{"compound": "bare monoclinic HfO2(001)", "system": "surface Hf atom (bonded to 4 O, and to O of the adsorbate; 0.9 Å below the adsorbate-free surface's top heavy atom) beside intact adsorbed iPrOH, coverage 0.95 per nm²", "method": "r2SCAN ΔSCF on r2SCAN+rVV10 geometries", "remark": "its lab check passed, but had no case like this; the surface is metastable, as it has a lower form; at best metastable, as a reacted form is lower; a bond of the surface opens; less sure for a transition metal in a compound", "core-level Hf 4f7/2 binding-energy shift (relative to the substrate's own line) [eV]": 0.26, "initial-state part of the Hf 4f7/2 shift (relative to the substrate's own line) [eV]": 0.01, "final-state (screening) part of the Hf 4f7/2 shift (relative to the substrate's own line) [eV]": 0.25}